DFT results

| formula | case | theory | remark | mean ICOHP per Cl–Mo bond, added Cl with 1 Mo neighbours [eV] | mean Cl-Mo bond order (ICOBI) for added Cl bonded to 1 Mo |
|---|---|---|---|---|---|
| initially bare α-MoO3(010), after adsorbing 5.4 HCl per nm² | 1.29 nm² cell | r²SCAN+rVV10 | a rebuilt layer, which a real surface needn't reach; from a provisional projection; the slab may be too thin | -4.81 | 0.88 |